{"formula": "Pbcn Hf0.5Zr0.5O2 (111) slab in vacuum (8 cation layers)", "case": "4.9 x 5.7 x 5.2 Å reference cell for hkl, interleaved Hf and Zr planes, uncovered surfaces", "xc": "r²SCAN+rVV10", "remark": "not checked against measurements; it may have no barrier to the lower form; only metastable", "spacing between cation layers 7 and 8 (counted from the face with the higher vacuum level) [Å]": 3.031}